At the B2GP-PLYP-D3(BJ)//ωB97X-D3(BJ) level, the gas-phase dissociation GaMe(dmae) → GaMe + dmae (dmae: 2-dimethylaminoethoxo) (remark: not checked against measurements) shows a bond dissociation energy at 0 K of 3.03 eV.
At the r2SCAN-D4//ωB97X-D3(BJ) level, the gas-phase dissociation TiCpMe2 → TiMe2 + Cp (remark: not checked against measurements) shows a bond dissociation energy at 0 K of 3.99 eV.
At the PBE0-D3(BJ)//ωB97X-D3(BJ) level, gas-phase In(OH)₂ fragmentation yielding In(OH) and OH (remark: not checked against measurements) shows a bond dissociation energy at 0 K of 1.72 eV.
According to PBE0-D3(BJ)//ωB97X-D3(BJ), the gas-phase dissociation EtNH2 → NHEt + H (parent molecule: ethylamine) (remark: not checked against measurements) has a bond dissociation energy at 0 K of 4.05 eV.
According to B2GP-PLYP-D3(BJ)//ωB97X-D3(BJ), the splitting of a free SnI₄ molecule into neutral SnI₃ and I fragments (remark: not checked against measurements) has a bond dissociation energy at 0 K of 2.29 eV.
According to r2SCAN-D4//ωB97X-D3(BJ), the gas-phase dissociation ZrCpH2 → ZrCpH + H (remark: not checked against measurements) has a bond dissociation energy at 0 K of 2.86 eV.
At the B2GP-PLYP-D3(BJ)//ωB97X-D3(BJ) level, gas-phase W(C₆H₆)(CO)₂ fragmentation yielding W(C₆H₆)(CO) and CO (remark: not checked against measurements) shows a bond dissociation energy at 0 K of 2.56 eV.
At the r2SCAN-D4//ωB97X-D3(BJ) level, the gas-phase dissociation Ta(O)H(OiPr)2 → TaO(OiPr)2 + H (remark: not checked against measurements) shows a bond dissociation energy at 0 K of 3.41 eV.
At the PBE0-D3(BJ)//ωB97X-D3(BJ) level, the splitting of a free GeH₂ molecule into neutral GeH and H fragments (remark: not checked against measurements) shows a bond dissociation energy at 0 K of 2.81 eV.
According to ωB97M-V//ωB97X-D3(BJ), the gas-phase dissociation Ge(O)Me2 → GeMe2 + O (remark: not checked against measurements; a structure keeps a stray imaginary mode) has a bond dissociation energy at 0 K of 4.66 eV.
At the r2SCAN-D4//ωB97X-D3(BJ) level, the gas-phase dissociation HfF2(NH3) → HfF(NH3) + F (remark: not checked against measurements; the spin-orbit correction may lower a closed shell slightly too much) shows a bond dissociation energy at 0 K of 6.84 eV.
According to B2GP-PLYP-D3(BJ)//ωB97X-D3(BJ), the gas-phase dissociation Rh(C5Me5)(CO) → Rh(CO) + C5Me5 (remark: not checked against measurements; a ground state's spin is unsure) has a bond dissociation energy at 0 K of 3.31 eV.
At the ωB97M-V//ωB97X-D3(BJ) level, the gas-phase dissociation GeMeBr2 → GeMeBr + Br (remark: not checked against measurements) shows a bond dissociation energy at 0 K of 1.94 eV.
According to ωB97M-V//ωB97X-D3(BJ), the gas-phase dissociation Zn(NHMe) → Zn + NHMe (remark: not checked against measurements) has a bond dissociation energy at 0 K of 0.61 eV.
According to ωB97M-V//ωB97X-D3(BJ), the gas-phase dissociation In(CH2tBu)Cl2 → In(CH2tBu)Cl + Cl (remark: not checked against measurements) has a bond dissociation energy at 0 K of 4.00 eV.
According to ωB97M-V//ωB97X-D3(BJ), the splitting of a free TiOBr₂ molecule into neutral TiOBr and Br fragments (remark: not checked against measurements; unsure, as CCSD(T) disagrees) has a bond dissociation energy at 0 K of 3.60 eV.